{"compound": "neutral complex [Sn(CH2N5)(CH3N5)(OH)] in water", "system": "trigonal pyramidal, singlet, ligand bound by 2 ring N, protonated at ring N; ligand, in any protonation state: 5-aminotetrazolate", "method": "B3LYP-D4/C-PCM with 12 explicit outer waters", "average Sn–N(ring) bond length [Å]": 2.314, "average Sn–O distance to the hydroxo ligands [Å]": 2.096, "number of hydrogen bonds donated to outer-sphere water molecules": 2, "n_HB accepted from outer-shell waters": 4}